Computed values

h-BN (space group P63/mmc), vacancy of B next to interstitial H, at the measured lattice, charge -1, spin 1/2, about C2v symmetry, nucleus: B with 3 N at 1.39 to 1.47 Å, 1.39 Å from the atom with the most spin, mean of 2 alike
functional: HSE
remark: in a test radical the isotropic part was over 25% off the all-electron value
smallest-magnitude principal value of the ¹¹B hyperfine tensor: -2.76 MHz
principal ¹¹B hyperfine coupling constant with the second-largest absolute value: -10.6 MHz
largest-magnitude principal value of A(¹¹B): -14.3 MHz
core contribution to A_iso(¹¹B): 1.65 MHz